Computed values

hexagonal La2O3 [P-3m1], Mn on La's site, charge +1, spin 3/2, about Cs symmetry, nucleus: La with 7 O at 2.32 to 2.71 Å, 3.36 Å from the atom with the most spin, mean of 3 alike; DD-PBE0 on HSE06 geometries (remark: hardly checked against measurements for such a metal; this charge is never the stable one; the isotropic part lacks core polarization); A_iso(¹³⁹La) 14.8 MHz; axial component T of the ¹³⁹La A-tensor (A∥ = a_iso + 2T) 1.37 MHz
monoclinic HfO2, defect pair of the lithium interstitial and substitutional lanthanum on the hafnium site, charge +1, spin 1/2, about C1 symmetry, nucleus: La with 7 O at 2.23 to 2.47 Å, part of the defect, 4.44 Å from the atom with the most spin; r2SCAN on HSE06 geometries (remark: the isotropic part lacks core polarization); A_iso(¹³⁹La) 75.3 MHz; axial component T of the ¹³⁹La A-tensor (A∥ = a_iso + 2T) 23.6 MHz